With DFT-r2SCAN, we obtain for Rh3Zr2Si (R-3m, No. 166) a formation energy from the elements of -0.94 eV/atom.
With MACE-MPA-0+D3(BJ) (machine-learned potential), we obtain for Cs2HfSe3 (Cmcm) a formation energy from the elements of -1.41 eV/atom.
Calculations on ZnAu2Ni (P4/mmm, No. 123) with DFT (LDA) (remark: doubtful: it includes the strain energy of another functional's geometry) yield a formation energy from the elements of -0.15 eV/atom.
With MACE-MPA-0 (machine-learned potential), we obtain for GaAu3Ba2 (Pmm2, No. 25) a formation energy from the elements of -0.69 eV/atom.
With MACE-MPA-0 (machine-learned potential), we obtain for Sn2NiBa (R-3m, No. 166) a formation energy from the elements of -0.45 eV/atom.
With OFR2, we obtain for Ta2ZrCN2 (P3m1) a formation energy from the elements of -1.19 eV/atom.
With DFT-HSE06, we obtain for RuTiHf2N4 (P2/m, No. 10) a formation energy from the elements of -1.21 eV/atom.
With DFT-HSE06, we obtain for MgCdSn2SbAs3 (Cm) (remark: doubtful: it includes the strain energy of another functional's geometry) a formation energy from the elements of -0.23 eV/atom.
With AM05, we obtain for GaTi4C2Se (P-6m2, No. 187) a formation energy from the elements of -0.97 eV/atom.
Calculations on SbGaSSe2 (R3m, No. 160) with PET-OMat-S+D3(BJ) (machine-learned potential) yield a formation energy from the elements of -0.42 eV/atom.
With rev-vdW-DF2, we obtain for Ta10CoIr (C2/m) (remark: doubtful: it includes the strain energy of another functional's geometry) a formation energy from the elements of -0.14 eV/atom.
With PET-MAD-S 1.6 (machine-learned potential), we obtain for Cd2Pb4Se5Te (P-3m1, No. 164) a formation energy from the elements of -0.63 eV/atom.
With DFT-r2SCAN, we obtain for HfZnSc2O6 (R3, No. 146) a formation energy from the elements of -3.33 eV/atom.
Calculations on InIrTiMg (F-43m, No. 216) with PET-OMat-S (machine-learned potential) yield a formation energy from the elements of -0.39 eV/atom.
With DFT-r2SCAN, we obtain for MgSr5 (P-6m2, No. 187) a formation energy from the elements of 0.06 eV/atom.
With PET-OMat-S (machine-learned potential), we obtain for GaNi8 (I4/mmm, No. 139) a formation energy from the elements of -0.11 eV/atom.
Calculations on monoclinic arsenic(III) telluride with MS0 (remark: doubtful: it includes the strain energy of another functional's geometry) yield a formation energy from the elements of 0.00 eV/atom. In experiments on it, the formation enthalpy is -37.656 kJ/mol (298.15 K).
Calculations on Li4Rh4PbSi3 (I4mm) with DFT-PBEsol yield a formation energy from the elements of -0.55 eV/atom.
Calculations on Fe2CoPd3 (P2/m) with DFT-PBEsol yield a formation energy from the elements of 0.00 eV/atom.
With DFT-HSE06, we obtain for CuPt (Pmma, No. 51) a formation energy from the elements of -0.16 eV/atom.
With PET-OMat-S (machine-learned potential), we obtain for V3C (Cmcm, No. 63) a formation energy from the elements of -0.35 eV/atom.
With DFT (LDA), we obtain for Pb2AlYMg (P3m1, No. 156) a formation energy from the elements of -0.22 eV/atom.
Calculations on Al3InAsSb3 (Cm, No. 8) with PET-OMat-S (machine-learned potential) yield a formation energy from the elements of -0.18 eV/atom.
Calculations on Sn2Ge9Pb (P3m1) with DFT-HSE06 yield a formation energy from the elements of 0.10 eV/atom.
Calculations on Al2Ru (P4/mmm, No. 123) with r²SCAN+SOC yield a formation energy from the elements of -0.55 eV/atom.
Calculations on Te2P2Se (R-3m) with SCAN (remark: doubtful: it includes the strain energy of another functional's geometry) yield a formation energy from the elements of 0.19 eV/atom.
Calculations on NbSe2H (R3m, No. 160) with rev-vdW-DF2 yield a formation energy from the elements of -0.80 eV/atom.
With DFT-r2SCAN, we obtain for ZnSiSbAs (I2_12_12_1, No. 24) a formation energy from the elements of -0.12 eV/atom.
Calculations on Rb2Au2Se3S (Amm2) with DFT-PBEsol yield a formation energy from the elements of -0.58 eV/atom.
Calculations on Cd3AuCa (I4mm, No. 107) with r²SCAN+D3(BJ)-ATM yield a formation energy from the elements of -0.37 eV/atom.
Calculations on Pt2IrCr3Zr6 (Cmmm, No. 65) with PET-OMat-S (machine-learned potential) yield a formation energy from the elements of -0.44 eV/atom.
With DFT-HSE06, we obtain for ScZn2LiSe4 (I-42m, No. 121) a formation energy from the elements of -1.22 eV/atom.